Calculated properties

We ran Boltzmann equation in r2SCAN+rVV10 on orthorhombic TiCu2Cs2Te4 (C222, no. 21) and found that its relative coherence contribution to the lattice thermal conductivity at 300 K (dispersion-corrected r2SCAN) is 5.07 %, its ratio of largest to smallest principal lattice thermal conductivity at 300 K from the phonon Boltzmann equation at the r²SCAN level is 1.46, its lowest directional κ_L at 300 K (r2SCAN, phonon BTE) is 1.07 W/m-K, its r2SCAN+vdW average phonon linewidth-to-frequency ratio at 300 K is 1.8 % and its average lattice thermal conductivity at 300 K from the Boltzmann transport equation with r2SCAN is 1.36 W/m-K. When monoclinic ZnCa2AsN (P2_1/m, no. 11) is calculated with Boltzmann equation in r2SCAN+rVV10, the relative coherence contribution to the lattice thermal conductivity at 300 K (dispersion-corrected r2SCAN) is 4.14 %, the ratio of largest to smallest principal lattice thermal conductivity at 300 K from the phonon Boltzmann equation at the r²SCAN level is 1.86, the lowest directional κ_L at 300 K (r2SCAN, phonon BTE) is 3.07 W/m-K, the r2SCAN+vdW average phonon linewidth-to-frequency ratio at 300 K is 1.9 % and the average lattice thermal conductivity at 300 K from the Boltzmann transport equation with r2SCAN is 4.44 W/m-K. We ran Boltzmann equation in r2SCAN+rVV10 on monoclinic LaAs2 (P2_1/c, no. 14) and found that its relative coherence contribution to the lattice thermal conductivity at 300 K (dispersion-corrected r2SCAN) is 2.41 %, its ratio of largest to smallest principal lattice thermal conductivity at 300 K from the phonon Boltzmann equation at the r²SCAN level is 1.31, its lowest directional κ_L at 300 K (r2SCAN, phonon BTE) is 3.93 W/m-K, its r2SCAN+vdW average phonon linewidth-to-frequency ratio at 300 K is 1.1 % and its average lattice thermal conductivity at 300 K from the Boltzmann transport equation with r2SCAN is 4.58 W/m-K. When orthorhombic CdPrCsTe3 (Cmcm, no. 63) is calculated with Boltzmann equation in r2SCAN+rVV10, the relative coherence contribution to the lattice thermal conductivity at 300 K (dispersion-corrected r2SCAN) is 8.52 %, the ratio of largest to smallest principal lattice thermal conductivity at 300 K from the phonon Boltzmann equation at the r²SCAN level is 3.54, the lowest directional κ_L at 300 K (r2SCAN, phonon BTE) is 0.39 W/m-K, the r2SCAN+vdW average phonon linewidth-to-frequency ratio at 300 K is 2.5 % and the average lattice thermal conductivity at 300 K from the Boltzmann transport equation with r2SCAN is 0.88 W/m-K.